First-principles data

Within DFT (r2SCAN), the (110) face of Sc4AgZn (P4/mmm) (4.6 Å thick) is found to have a work function of 3.2 eV.